Compound  Symmetry  Case  Theory  Remark  Result
Ta  Im-3m  +1% biaxial strain in the (111) plane, other dimensions held  HSE06  -  N(E) within ~0.2 eV of E_F 1.090 states/eV per atom; mean carrier speed at the Fermi energy 6.912 10⁵ m/s; elastic strain energy 4.522 meV/atom; mean biaxial stress (tension positive) 3.985 GPa
HfTiMo2N2  Pm  +4.5% shear strain between [001] and [010]  r2SCAN  -  N(E) within ~0.2 eV of E_F 0.433 states/eV per atom; elastic strain energy 13.04 meV/atom; shearing stress 7.261 GPa
infinite-layer LaNiO2  -  at 10 GPa  r2SCAN  -  N(E) within ~0.2 eV of E_F 0.128 states/eV per atom; spin polarization near the Fermi level 54.65 %; max. atomic spin moment m_s 0.902 Bohr magnetons
Co3 Cu7  C2/m  -  WC  -  N(E) within ~0.2 eV of E_F 0.975 states/eV per atom; spin polarization near the Fermi level -66.64 %; max. atomic spin moment m_s 1.554 Bohr magnetons
Co1 Ga1 Mn1 Ti1  F-43m  -0.8% biaxial strain in the (001) plane  PBEsol  -  N(E) within ~0.2 eV of E_F 1.062 states/eV per atom; mean carrier speed at the Fermi energy 1.337 10⁵ m/s; spin polarization near the Fermi level -89.29 %; max. atomic spin moment m_s 0.904 Bohr magnetons; MAE (positive for easy axis) -0.004 meV/atom; MAE per unit volume (positive for easy-axis anisotropy) -0.056 MJ/m³
Ta6InSn  Pm-3  -  PBEsol  -  N(E) within ~0.2 eV of E_F 1.361 states/eV per atom
Cu1 Pt1 Sr2  P63/mmc  +3% biaxial strain in the (0001) plane  HSE06  -  N(E) within ~0.2 eV of E_F 0.610 states/eV per atom; elastic strain energy 14.38 meV/atom; mean biaxial stress (tension positive) 2.348 GPa
Ag1 Bi1  Cmcm  -  optPBE-vdW  -  N(E) within ~0.2 eV of E_F 0.456 states/eV per atom; mean carrier speed at the Fermi energy 9.162 10⁵ m/s
Ta3Os  Pm-3n  -0.75% uniaxial strain along [110]  PBEsol  -  N(E) within ~0.2 eV of E_F 0.578 states/eV per atom; elastic strain energy 0.804 meV/atom; uniaxial normal stress (compression negative) -2.014 GPa
Co1 Ge2 Ti2  C2/m  at 15 GPa  r2SCAN  -  N(E) within ~0.2 eV of E_F 0.645 states/eV per atom
Au1 Hg4  I4/m  -  LDA  -  N(E) within ~0.2 eV of E_F 0.326 states/eV per atom
L12 PdCu3  Pm-3m  -  HSE06  -  N(E) within ~0.2 eV of E_F 0.266 states/eV per atom; mean carrier speed at the Fermi energy 9.916 10⁵ m/s
Ag1 Ni1 Sn1  F-43m  -  PBEsol  -  N(E) within ~0.2 eV of E_F 0.518 states/eV per atom; mean carrier speed at the Fermi energy 8.348 10⁵ m/s; isotropic shear modulus μ (Hill approximation) 27.04 GPa; Hill Young's modulus E_H 75.08 GPa; stiffness matrix element C11 152.5 GPa; stiffness matrix element C12 91.36 GPa
CaCu4P2  R-3m  -  vdW-DF3-opt2  -  N(E) within ~0.2 eV of E_F 0.205 states/eV per atom
Fe1 Sn4  P4/mcc  +1.5% biaxial strain in the (001) plane, other dimensions held  optB88-vdW  doubtful  N(E) within ~0.2 eV of E_F 0.435 states/eV per atom
Al2 C3 V5  R-3m  +1.5% shear strain between [1-100] and [11-20]  r2SCAN+D3(BJ)-ATM  -  N(E) within ~0.2 eV of E_F 0.501 states/eV per atom
Au5 Pb1 Zn4  P4/mmm  -  vdW-DF3-opt2  -  N(E) within ~0.2 eV of E_F 0.278 states/eV per atom
Ag1 In1 Sn1  C2/m  +2% uniaxial strain along [001], other dimensions held  r2SCAN  -  N(E) within ~0.2 eV of E_F 0.446 states/eV per atom
O6 Sr2 Ti1 W1  C2/m  -  PBEsol  -  N(E) within ~0.2 eV of E_F 0.276 states/eV per atom; isotropic shear modulus μ (Hill approximation) 96.60 GPa; Hill Young's modulus E_H 247.9 GPa; Poisson's ratio (Hill) 0.283; polycrystalline longitudinal sound velocity 6.812 km/s; transverse wave speed c_T in a polycrystalline solid 3.747 km/s
Cd1 Fe2 Ti1  P4/mmm  -  WC  doubtful  N(E) within ~0.2 eV of E_F 1.119 states/eV per atom; mean carrier speed at the Fermi energy 1.965 10⁵ m/s; spin polarization near the Fermi level -40.37 %; max. atomic spin moment m_s 1.978 Bohr magnetons
WCu3  Fm-3m  -  PBEsol  -  N(E) within ~0.2 eV of E_F 0.599 states/eV per atom; mean carrier speed at the Fermi energy 3.400 10⁵ m/s
Pd3 Ru1  Pm-3m  -  r2SCAN  -  N(E) within ~0.2 eV of E_F 1.470 states/eV per atom; isotropic shear modulus μ (Hill approximation) 92.04 GPa; Hill Young's modulus E_H 242.6 GPa; stiffness matrix element C11 302.1 GPa; stiffness matrix element C12 182.4 GPa; stiffness matrix element C44 122.8 GPa
Pd2 Pt1 W1  I4/mmm  +3% biaxial strain in the (001) plane  MS-B86bl  -  N(E) within ~0.2 eV of E_F 0.680 states/eV per atom; mean carrier speed at the Fermi energy 4.086 10⁵ m/s
Ti2Pd3NiGe3  Amm2  -  rev-vdW-DF2  -  N(E) within ~0.2 eV of E_F 0.965 states/eV per atom
O4 Sb1 Sn1  I-4m2  -  r2SCAN  -  N(E) within ~0.2 eV of E_F 0.183 states/eV per atom
PdZn8  I4/mmm  -  SG4  -  N(E) within ~0.2 eV of E_F 0.240 states/eV per atom
Ta5 Ti2  R-3m  -  r2SCAN-L  -  N(E) within ~0.2 eV of E_F 1.684 states/eV per atom
Cr5 Se4  I4/m  -  BEEF-vdW  doubtful: the average over energy may be far from the value at the Fermi level itself, and can even change the other way  N(E) within ~0.2 eV of E_F 0.565 states/eV per atom
Co1 H6 K2 Mg1  P-3m1  -  r2SCAN+rVV10  -  N(E) within ~0.2 eV of E_F 0.293 states/eV per atom
MAX-phase Ti2AlN  -  -0.8% uniaxial strain along [0001]  LDA  -  N(E) within ~0.2 eV of E_F 0.461 states/eV per atom
Mg2FePtO6  R-3  -  r2SCAN  -  N(E) within ~0.2 eV of E_F 0.334 states/eV per atom; spin polarization near the Fermi level 86.59 %; max. atomic spin moment m_s 3.642 Bohr magnetons
As2 Ga4 N1 P1  R3m  -  HSE06  -  N(E) within ~0.2 eV of E_F 0.032 states/eV per atom